DFT results

crystal	symmetry	case	theory	remark	result
In₃Pd₂PtY₃	P31m, no. 157	neutral hydrogen interstitial, 27 atoms/cell	HSE	-	average DOS within approximately ±0.4 eV of the Fermi level 0.503 states/eV per atom
CaF₆Mn (100) surface	C2/m, no. 12	11.7-Å-thick slab	optPBE-vdW	-	theoretical band-gap energy 1.9 eV
LaNiO3	Imma	-	GGA-PBEsol	-	average DOS within approximately ±0.4 eV of the Fermi level 0.408 states/eV per atom; largest local magnetic moment (spin contribution) 0.000 μ_B
GeS₇Sb₄	P3̄m1, no. 164	neutral germanium interstitial, 36-atom cell, chemical potentials of the pure elements	HSE	doubtful: it includes the strain energy of another functional's geometry	formation energy 2.0 eV
UAsS	I4/mmm	neutral As vacancy, 30-atom cell	HSE	doubtful: the cells may be in different spin or electronic states, so their differences needn't come from the stated change	average DOS within approximately ±0.4 eV of the Fermi level 0.301 states/eV per atom; electron spin polarization in an energy window around E_F 41.39 %; total spin moment per cell 24.57 μ_B; largest local magnetic moment (spin contribution) 2.337 μ_B
LaMgNi₂Si₂ (112̄0) surface	P3̄m1, no. 164	8.2-Å-thick slab	WC	doubtful: it includes the strain energy of another functional's geometry	surface formation energy 1.6 J m⁻²
Ag2SiSe3	Cmc21	-	HSE	-	average volume per atom 25 Å³/atom
KScSe₂	-	(11-20) film, thickness ≈ 14 Å, indices referred to the ordered cell, Ag substituted for the outermost K	GGA-PBEsol	-	ionization energy 5.4 eV